Calculated properties

AsI2SSbSe (space group #4), 2 + 2 superlattice | PBE+D3(BJ) | formation energy: -0.42 eV/atom
CdPb3Se4 (space group #12) | r2SCAN meta-GGA | density: 7.833 g/cm³ | mean distance to the nearest neighbour: 2.944 Å | lattice constant a: 14.18 Å | lattice constant b: 4.282 Å | lattice constant c: 7.448 Å | β of the conventional cell: 100.1 °